DFT results

When the recoil ejection of HfF2 from the surface of fluorinated monoclinic HfO2(-111), with 18.3 F per nm², then modified (O replaced by 2 F: 2.3 per nm²) (HfF2 given 10.04 eV along the outward surface normal as one unit, bound by 5 Hf-F bonds, Hf 1.52 Å beneath the top atom, 1.31 nm² cell, T = 0 K, one MD run, leaving fragment counted as the kicked atoms and any ligands that stayed on them, without those that detached) is calculated with r2SCAN molecular dynamics (remark: may be off, as the trajectory didn't conserve energy well), the force pulling the departing fragment back (at 231.67 fs) is -2.43 eV/Å, the force pulling the departing fragment back (at 292.24 fs) is 0.62 eV/Å and the force pulling the departing fragment back (at 370.09 fs) is -2.23 eV/Å.